With DFT (PBEsol), we obtain for orthorhombic SnSi5C6 (space group No. 21) a polycrystalline longitudinal elastic wave velocity v_l of 10.10 km s⁻¹, a transverse wave speed c_T in a polycrystalline solid of 6.258 km s⁻¹ and a Θ_D (elastic) of 919.8 K.

With DFT (PBEsol), we obtain for Sc2Ru3In (space group Cmmm) a polycrystalline longitudinal elastic wave velocity v_l of 5.446 km s⁻¹, a transverse wave speed c_T in a polycrystalline solid of 2.827 km s⁻¹ and a Θ_D (elastic) of 374.2 K.

With DFT (PBEsol), we obtain for Pd2Co5NiGe4 (space group Fmm2) a polycrystalline longitudinal elastic wave velocity v_l of 5.032 km s⁻¹, a transverse wave speed c_T in a polycrystalline solid of 2.055 km s⁻¹ and a Θ_D (elastic) of 297.4 K.

Calculations on VMn3 (space group Pm-3m) with SevenNet-0 (machine-learned potential) yield a polycrystalline longitudinal elastic wave velocity v_l of 5.944 km s⁻¹, a transverse wave speed c_T in a polycrystalline solid of 1.322 km s⁻¹ and a Θ_D (elastic) of 200.3 K.